Calculated properties

Formula & Theory & W-H distance (reacting bond in the first reactant) [Å] & W-H Mayer bond order (reacting bond in the first reactant) & Hirshfeld charge on the W in the first reactant [e] & H-N distance (reacting bond in the second reactant) [Å] & H-N Mayer bond order (reacting bond in the second reactant) \\
\hline
the gas-phase protolysis WH2Cp2 + (CH3)2NNH2 → WH(CH3N(CH3)NH)Cp2 + H2 & ωB97X-D3(BJ) & 1.70 & 0.90 & 0.17 & 1.01 & 0.99 \\